Simulation summary

1. Ta$_{5}$Al$_{3}$ in #65, Nb atom occupying a Ta lattice site (site 1 of 3), on 1 of 20 sublattice sites: DFT (PBEsol) N(E) within ~0.4 eV of E$_{F}$ 0.610 states/eV per atom